r2SCAN+rVV10 shifted to the HSE06 gap gives PdNbI6 (C2/m) a refractive index at 589 nm (at 7° from a) of 3.10, a refractive index at 589 nm (along b) of 3.05 and a refractive index at 589 nm (nearly perpendicular to the ab plane) of 3.69.